r2SCAN with a full core hole run on non-crystalline InGaZnO₄ formed by cooling at 3 kelvin per picosecond, O atom (neighbours Ga at 1.88 Å (which has 4 O), Ga at 1.90 Å (5 O), In at 2.10 Å (5 O)), defect-free, melt-quenched sample 5, broadened by 1 eV, energy scale aligned to the experimental peak of ZnO (remark: not checked against measurements; a learned potential made the glass) finished: peak absorption cross section at the oxygen K edge (1st peak out of 2) = 1.21 Mb, σ_abs at O K-edge peak 2 of 2 = 0.79 Mb
r2SCAN with half a core hole run on amorphous In-Zn mixed oxide with a molar In-to-Zn ratio of 5:1, O atom (neighbours Zn at 1.90 Å (which has 4 O), In at 2.05 Å (5 O), In at 2.21 Å (4 O), In at 2.38 Å (6 O); 2.36 Å from the defect) at an O vacancy (charge 0; the missing O was bonded to 3 In; nearest metals In at 1.8 Å, In at 1.9 Å, In at 2.4 Å, Zn at 3.0 Å and In at 3.8 Å), broadened by 1 eV, energy scale aligned to the experimental peak of ZnO (remark: not checked against measurements; a learned potential made the glass) finished: peak absorption cross section at the oxygen K edge (1st peak out of 4) = 0.73 Mb, σ_abs at O K-edge peak 2 of 4 = 1.07 Mb, σ_abs at the 3rd of 4 O K-edge peaks = 0.90 Mb, oxygen K-edge X-ray absorption cross section at peak 4 of 4 = 0.38 Mb
LAK with a full core hole on r2SCAN geometries run on amorphous Ga-Zn mixed oxide with a molar Ga-to-Zn ratio of 2:1, O atom (neighbours Ga at 1.81 Å (which has 4 O), Zn at 1.93 Å (4 O), Zn at 1.93 Å (4 O)), defect-free, melt-quenched sample 6, broadened by 1 eV, energy scale aligned to the experimental peak of ZnO (remark: not checked against measurements; a learned potential made the glass) finished: X-ray absorption cross section at the single peak of the oxygen K edge = 1.08 Mb